DFT results

PBEsol predicts that orthorhombic Ga₃Fe₅ (Cmmm) has a density of states within about 0.4 eV of the Fermi level of 0.861 states/eV per atom, a spin polarisation near the Fermi level of -55.89 %, a shear modulus (Hill average) of 63.73 GPa, a Young's modulus (Hill average) of 170.0 GPa, a largest spin moment on one atom of 2.089 μB and a Poisson's ratio (Hill average) of 0.334.